At the r2SCAN meta-GGA level, an In atom (bonded to 5 O; 3.47 Å from the defect) at an O vacancy (charge +2; the missing O was bonded to 2 In and 1 Zn; nearest metals Zn at 1.7 Å, In at 2.5 Å, In at 2.6 Å, In at 3.4 Å and In at 3.5 Å) in a-In–Ga–Zn–O with cation ratio In:Ga:Zn = 10:1:1 (remark: such values missed their lab check, which had only other elements; a learned potential made the glass; the sign means little, as η is near 1) shows an indium-115 quadrupolar coupling C_Q of 103 MHz and a quadrupolar asymmetry parameter η<sub>Q</sub> of 0.92.